Computed values

formula & case & theory & shortest center-to-ligand Ni-Cl distance [Å] & maximum Ni–Cl distance (central atom to ligand) [Å] & Ni–O separation [Å] & Cl-Ni-Cl bond angle [degrees] & smallest Cl–Ni–O bond angle [degrees] & largest Cl–Ni–O bond angle [degrees] \\
\hline
gaseous NiCl2(OH2)⁺ & doublet, cation of: aquadichloronickel & ωB97X-D3(BJ) & 2.124 & 2.174 & 1.946 & 75 & 112 & 141 \\